{"compound": "Ru(0001) with 1 ML of H in fcc sites", "system": "intact adsorbed GaEt3, surface coverage 0.99 nm⁻²", "method": "r2SCAN on r2SCAN+rVV10 geometries", "adsorbate-modified work function [eV]": 4.92}
{"compound": "pristine platinum (111) substrate", "system": "reacted Si2H6 (split into 2 × SiH (on Pt) and 4 × H (on Pt)), surface coverage 0.94 nm⁻²", "method": "r2SCAN on r2SCAN+rVV10 geometries", "remark": "other products may be lower", "adsorbate-modified work function [eV]": 4.89}
{"compound": "pristine tungsten (110) substrate", "system": "adsorbed product of the step TiCl4 → TiCl3* + Cl*, surface coverage 0.88 nm⁻²", "method": "r2SCAN on r2SCAN+rVV10 geometries", "remark": "the product may have lower forms", "adsorbate-modified work function [eV]": 4.97}